| Crystal | Symmetry | Functional | Result |
|---|---|---|---|
| TiAl4 | No. 166 | MS1 | density of states within about 0.2 eV of the Fermi level 0.486 states/eV per atom |
| Ti2NbAl5 | I4/mmm | r2SCAN meta-GGA | energy of formation -0.4 eV/atom |